Simulation summary

| crystal | system | method | remark | longest Si-H bond length within the adsorbate [Å] | Si-Si bond length within the adsorbate [Å] |
|---|---|---|---|---|---|
| Si2H6 adsorbed on the Si-terminated NbSi2(10-12) surface precovered with 13.7 Si atoms/nm² | surface cell area 1.53 nm² | rev-vdW-DF2 | the layer has a lower arrangement that the search missed | 1.50 | 2.35 |